According to r2SCAN, CuAl2S4 (2 1 1) [Fd-3m, cubic] has an electron work function of 5.80 eV. According to r2SCAN, MnGaB [Cmmm, orthorhombic] has a G-modulus of 92 GPa and a Young's modulus of elasticity of 222 GPa. At the r2SCAN level, zirconium digermanide (ZrGe2) [Cmcm, orthorhombic] shows a net magnetization of 0.00 μB per atom. According to r2SCAN+rVV10, Cu2PdTe6 (0 1 0) [P21/c, monoclinic] has a surface energy per unit area of 0.39 J m-2. At the PBEsol level, Nb3Cu2 [I4/mmm] shows a volume of 15.3 Å^3/atom. At the r2SCAN+rVV10 level, LuIrBr [P-3m1, trigonal] shows an energy cost of exfoliation per unit area (ΔE_exf) of 13.85 meV Å⁻². According to r2SCAN, Ga2GeO5 (0 1 0) [P-1, triclinic] has a surface energy per unit area of 0.92 J m-2. At the r2SCAN level, Ta2Al3C4 (0001) [P63/mmc, hexagonal] shows a surface energy per unit area of 1.44 J m-2. At the r2SCAN+rVV10 level, manganese gallium oxide (MnGa2O4) [Fd-3m, cubic] shows a G-modulus of 68 GPa and a Young's modulus of elasticity of 182 GPa. At the r2SCAN level, MgPt7(SO4)8 [P-1] shows a net magnetization of 0.00 μB per atom. At the r2SCAN level, Sc2Ni2Si [Immm, orthorhombic] shows a heat of formation of -0.72 eV/atom. According to a learned potential, on slabs that it relaxed and DFT didn't, YAgW2O8 [C2/m, monoclinic] has an average surface energy of the equilibrium crystal shape from slabs relaxed with a machine-learned potential rather than DFT of 0.76 J m-2, an area fraction of the dominant facet family in the Wulff shape (MLIP-relaxed slabs, no DFT relaxation) of 48 %, a flatness of the equilibrium crystal shape from slabs relaxed with a machine-learning potential rather than DFT of 1.01, an equilibrium crystal shape (ECS) elongation from MLFF-relaxed slabs without DFT relaxation of 1.2 and an ECS sphericity from MLFF-relaxed slabs without DFT relaxation of 0.876. According to r2SCAN, Er5Pd2Te [I4/mcm] has a ρ of 9.90 g cm⁻³, an energy above the convex hull of competing phases of 25 meV atom⁻¹ and a total density of states (TDOS) at EF of 0.72 per eV per atom. According to r2SCAN, CuAu-I ordered InGaAs2 [P-4m2, tetragonal] has an electronic dielectric permittivity εel (r2SCAN meta-GGA) of 13.01. At the r2SCANh level, Zn8PbGe3Si4P16 [I-4, tetragonal] shows a computed band gap in the presence of spin-orbit coupling of 1.64 eV, a ρ of 4.08 g cm⁻³ and an energy above the convex hull of competing phases of 30 meV atom⁻¹. At the r2SCAN level, a neutral Pd vacancy defect in Fe3Pd [Fm-3m, cubic] (Pd-rich) shows a defect formation enthalpy ΔHf of 1.56 eV.